{"formula": "1T-PtSe2", "sg": "P-3m1", "case": "+0.5% uniaxial strain along [11-20]", "xc": "HSE06+D3(BJ)", "remark": "doubtful: it relaxed to a cell whose proportions differ from the given one's by over 8%; without LO-TO splitting", "top optical phonon [cm-1]": 241}
{"formula": "HfCd", "sg": "P4/nmm", "xc": "LDA", "volume [Å³/atom]": 20}
{"formula": "NiSe2", "sg": "P-3m1", "xc": "r²SCAN+rVV10", "density of states within about 0.2 eV of the Fermi level [states/eV per atom]": 0.435, "mean Fermi velocity [10⁵ m/s]": 4.938}
{"formula": "monoclinic RbKAgAs", "sg": "#11", "xc": "N12", "hole mass (harmonic mean over directions) [m_e]": 2.320, "highest zone-centre vibration of the computed cell [cm⁻¹]": 215.3}